Calculated properties

We ran HSE on the (100) face of GePtS (No. 29) (5.9 Å thin film) and found that its CBM depth below vacuum is 4.42 eV.
When the (101) face of BaCl4Pb (No. 123) (12.2 Å thin film) is calculated with rSCAN, the CBM depth below vacuum is 3.64 eV.
We ran r2SCAN+D3(BJ)-ATM on the (001) face of magnesium orthogermanate (Mg2GeO4) (No. 70) (13.5 Å thin film) and found that its CBM depth below vacuum is 3.37 eV.
When the (110) face of Bi3Se2Te2 (No. 12) (8.3 Å thin film) is calculated with GGA-PBEsol, the CBM depth below vacuum is 4.03 eV.
When an atomically thin sheet of GeSSe7Sn3 (No. 8) (1-layer slab) is calculated with HISS (remark: doubtful), the CBM depth below vacuum is 5.29 eV.
We ran GGA-PBEsol on the (010) surface of Ga2SSe2 (Cm) (5.6 Å film) and found that its CBM depth below vacuum is 4.02 eV.
When the (010) face of copper germanate (CuGeO3) (No. 14) (6.8 Å thin film) is calculated with r²SCAN, the CBM depth below vacuum is 5.92 eV.
When the (010) face of Cd4S4TeZn (No. 44) (8.3 Å thin film) is calculated with HSE, the CBM depth below vacuum is 3.84 eV.
When the (010) face of BaIrP (No. 64) (7.7 Å thin film) is calculated with HSE (remark: doubtful), the CBM depth below vacuum is 3.79 eV.
When the (110) face of ordered Hg0.5Zn0.5Te (No. 122) (13.4 Å thin film) is calculated with r²SCAN, the CBM depth below vacuum is 4.04 eV.
We ran LDA on an atomically thin sheet of Br2ClIn (No. 1) (2-layer stack) and found that its CBM depth below vacuum is 4.73 eV.
We ran HSE on the (100) surface of Cs2UO4 (I4/mmm) (8.7 Å film) and found that its CBM depth below vacuum is 0.97 eV.
When the (010) face of ordered Cd0.2Zn0.8S (No. 44) (9.6 Å thin film) is calculated with HISS, the CBM depth below vacuum is 3.33 eV.
We ran GGA-PBEsol on the (010) face of MgO3V (No. 63) (20.3 Å thin film) and found that its CBM depth below vacuum is 3.82 eV.
We ran HSE on a slab model of the (100) surface of AsCuGa2Te2 (around 10 Å in thickness, indices relative to the ordered structure's axes, outermost As exchanged for Sb) and found that its CBM depth below vacuum is 3.96 eV.
When the (100) face of Li2RaS4Si (No. 121) (13.2 Å thin film) is calculated with HSE, the CBM depth below vacuum is 2.75 eV.
We ran LAK on the (001) surface of BaSn2O3 (Imma) (15.4 Å film) and found that its CBM depth below vacuum is 3.09 eV.
We ran GGA-PBEsol on the (11-20) face of CScSeY (No. 160) (7.1 Å thin film) and found that its CBM depth below vacuum is 2.82 eV.
We ran HSE on the (010) surface of LaSbP2 (Cm) (4.0 Å film) and found that its CBM depth below vacuum is 4.67 eV.
When the (100) surface of CdIn2GeAs4 (I-42m) (9.0 Å film) is calculated with PBEsol+D3, the CBM depth below vacuum is 4.33 eV.
We ran PBEsol+D3(BJ) on the (10-10) face of potassium azide (KN3) (No. 166) (10.7 Å thin film) and found that its CBM depth below vacuum is 1.86 eV.
We ran HSE06@PBE on the (11-20) face of CdPbSTe (No. 160) (8.4 Å thin film) and found that its CBM depth below vacuum is 3.51 eV.
When the (110) face of Al2CS (No. 122) (5.3 Å thin film) is calculated with r²SCAN, the CBM depth below vacuum is 4.00 eV.
We ran r²SCAN on the (11-20) face of Br6NaRbTe (No. 149) (14.7 Å thin film) and found that its CBM depth below vacuum is 4.75 eV.
We ran GGA-PBEsol on the (010) face of Ca2LaO6Ta (No. 12) (11.7 Å thin film) and found that its CBM depth below vacuum is 2.43 eV.
When the (100) face of AlAsIn2Sb2 (No. 119) (4.4 Å thin film) is calculated with HSE, the CBM depth below vacuum is 3.69 eV.
We ran optPBE-vdW on the (11-20) face of CeCu2LiP2 (No. 164) (4.0 Å thin film) and found that its CBM depth below vacuum is 3.33 eV.
We ran HISS on the (001) face of wolframite-type magnesium molybdate (7.3 Å thin film) and found that its CBM depth below vacuum is 4.22 eV.
When an atomically thin sheet of Ge4Se5Sn4Te3 (No. 6) (2-layer stack) is calculated with rev-vdW-DF2 (remark: doubtful), the CBM depth below vacuum is 4.02 eV.
When the (001) face of ordered Sn0.25Ge0.75 (No. 63) (slab thickness 6.3 Å, H-passivated) is calculated with r2SCAN+SOC, the CBM depth below vacuum is 3.37 eV.
We ran HSE12 on a neutral Cl-site vacancy in a sheet of Ag2Cl6Hf (36-atom host supercell) and found that its CBM depth below vacuum is 4.18 eV.
When a sheet of Sb2SeTe2 (P21/m) (3 layers) is calculated with HSE12s, the CBM depth below vacuum is 4.43 eV.